First-principles data

We ran r2SCAN+rVV10 on MgBi2 (C2/m) and found that its density is 8.55 g/cm³, its energy above competing phases is 125 meV/atom, its cohesive energy is 2.35 eV/atom and its states at Fermi level is 0.40 per eV per atom.
We ran r2SCAN+U on TlBa2FeO5 (Cmc21) and found that its density is 6.93 g/cm³ and its energy above competing phases is 49 meV/atom.
We ran r2SCAN on ErMnAl (Imma) and found that its density is 7.09 g/cm³, its energy above competing phases is -17 meV/atom and its states at Fermi level is 0.77 per eV per atom.
When Ag2CdGeS4 (I-4) is calculated with r2SCAN+rVV10, the density is 4.84 g/cm³, the energy above competing phases is -7 meV/atom and the cohesive energy is 3.42 eV/atom. As measured, Ag2CdGeS4 (orthorhombic, Pmn2_1, Pmn21) has a density of 4.8334 g/cm³ (X-ray density).